{"compound": "TiOF", "space_group": "Pmn2_1, No. 31", "method": "rev-vdW-DF2", "theoretical bandgap [eV]": 0.00}
{"compound": "TiHfSb", "space_group": "I4/mmm, No. 139", "method": "r2SCAN", "width of the photon-energy interval showing hyperbolic behaviour [eV]": 0.00, "C* (CIE L*C*h)": 6, "CIE 1976 lightness (L*)": 76, "red–green coordinate a*": 0.00, "CIE 1976 colour parameter b*": 6, "lowest plasma energy ħω_p over all polarisations [eV]": 2.34}
{"compound": "Zn4P6S18", "space_group": "C2/m, No. 12", "method": "r²SCAN+rVV10", "formation energy per atom [eV per atom]": -0.45}
{"compound": "Ir2NiSr2", "space_group": "Immm, No. 71", "method": "r2SCAN", "bulk modulus B [GPa]": 94}
{"compound": "Li2O", "space_group": "Fm-3m", "method": "r²SCANh", "theoretical minimum direct band gap [eV]": 7.13, "density ρ [g/cm³]": 2.09, "energy relative to competing phases [meV atom⁻¹]": -744, "lab value": "density 2.01 g/cm³ (fluorite, X-ray)"}
{"compound": "CaPt3O6", "space_group": "Cmmm", "method": "r2SCAN", "lattice contribution to the thermal conductivity along a at room temperature (Boltzmann transport, r2SCAN functional) [W/mK]": 42.97, "lattice contribution to the thermal conductivity along b at room temperature (Boltzmann transport, r2SCAN meta-GGA) [W/mK]": 36.04, "κL,c(300 K) from DFT (r2SCAN) + phonon BTE [W/mK]": 51.61, "mean free path above which phonons carry half of the heat at room temperature (Boltzmann transport, r²SCAN) [nm]": 168.6, "isotopically pure average lattice thermal conductivity at room temperature (r2SCAN, BTE) [W/mK]": 44.17, "four-phonon scattering rate of heat-carrying phonons normalized to their total rate at room temperature (Boltzmann equation, r2SCAN functional) [%]": 4.7}
{"compound": "SrAu2Al2", "space_group": "P4/nmm", "method": "r2SCAN", "bulk modulus B [GPa]": 82}
{"compound": "TlAs3O8", "space_group": "C2/c, No. 15", "method": "HSE06", "high-frequency dielectric constant": 3.12, "frequency of the lowest Γ-point optical mode [cm-1]": 14, "ω_max(Γ) with LO–TO splitting [cm-1]": 927}